Calculated properties

IrO2/o-Hf0.5Zr0.5O2/IrO2 stack in short circuit ((001)-oriented Pca2_1 film, O-terminated (100) electrodes), 8 cation planes thick, ordered alloy, rutile IrO2 strained to fit the film, abrupt single-domain model, polarization counted from cubic fluorite, with 1 O added for each outermost cation at its top interface / PBEsol on r2SCAN+rVV10 geometries (remark: not checked against measurements) / energy difference between the polarities (polarized up minus down) -1.05 J/m²